rhombohedral ScAlN2 [R-3m], under 16 GPa by DFT-PBEsol => lowest optical phonon frequency at Γ (imaginary shown as negative) 251.5 cm⁻¹, average electronic part of the relative permittivity 8.047, n_∞ (orientational average) 2.837, refractive index difference n_e − n_o -0.021
hexagonal CuCo5 [P-62m] by DFT-PBEsol => lowest optical phonon frequency at Γ (imaginary shown as negative) 157.7 cm⁻¹
fergusonite lanthanum orthoniobate by DFT (r2SCAN) => lowest optical phonon frequency at Γ (imaginary shown as negative) 92.36 cm⁻¹, average electronic part of the relative permittivity 4.412, n_∞ (orientational average) 2.101 [measured: refractive index = 2.087 (at 589 nm, least principal value)]
LiScSn2O6 [R3] by SevenNet-0+D3(BJ) (machine-learned potential) => lowest optical phonon frequency at Γ (imaginary shown as negative) 161.3 cm⁻¹
orthorhombic LiTlBr2 [Cmcm] by DFT (LDA) => lowest optical phonon frequency at Γ (imaginary shown as negative) -33.49 cm⁻¹
cubic Ba2ZrTiSe6 [Fm-3m] by DFT-PBEsol => lowest optical phonon frequency at Γ (imaginary shown as negative) -56.99 cm⁻¹
tetragonal Sr2MgCu [P4mm] by DFT-PBEsol => lowest optical phonon frequency at Γ (imaginary shown as negative) 56.99 cm⁻¹, basal-plane resistivity due to electron-phonon scattering at 300 K 25.32 uOhm cm, phonon-induced electrical resistivity in the c direction at 300 K 21.25 uOhm cm, dimensionless electron–phonon coupling λ_el-ph 0.284, electron MFP at 300 K 9.299 nm
Ru3Pt2Ni [P4/mmm], +1.5% biaxial strain in the (100) plane by MACE-MPA-0 (machine-learned potential) => lowest optical phonon frequency at Γ (imaginary shown as negative) 78.88 cm⁻¹
CdSnS2 [R-3m] by DFT-PBEsol => lowest optical phonon frequency at Γ (imaginary shown as negative) 54.86 cm⁻¹
monoclinic copper germanium sulphide, (001)-plane biaxial strain: -1.5% by PET-OMat-S (machine-learned potential) => lowest optical phonon frequency at Γ (imaginary shown as negative) 59.02 cm⁻¹
tetragonal Sr2ScPO6 [I4/mmm], lattice fixed to that of Sr2ScSbO6 by DFT-PBEsol => lowest optical phonon frequency at Γ (imaginary shown as negative) -129.2 cm⁻¹, average electronic part of the relative permittivity 4.566, n_∞ (orientational average) 2.137, refractive index difference n_e − n_o -0.005
CN2OS2 [P212121], at 4 GPa by r2SCAN+D3(BJ) => lowest optical phonon frequency at Γ (imaginary shown as negative) 66.42 cm⁻¹